At the r2SCAN+SOC level, a (10-10)-oriented surface of HfRhGe (P-62m, hexagonal) (11.3 Å thick film) shows a work function φ of 3.99 eV.